[optB88-vdW//rev-vdW-DF2] elementary step Si₂* → 2Si* on the Mo(110) surface (remark: not checked against measurements): surface reaction energy ΔE, each adsorbate in its own cell = 0.02 eV